Computed values

Crystal	Case	Method	Remark	Al dopant formation energy with α-Al2O3 and H₂O as sources and monoclinic HfO₂ as sink [eV per Al]
m-HfO₂ (001) slab in vacuum (P21/c, 6 cation layers)	2×1 cell, bare, doped with 1 Al for Hf and 1 interstitial H per 53 Å² cell, dopants in the middle layers	one-shot HSE06 on r²SCAN+rVV10 orbitals and geometries	not checked against measurements	0.983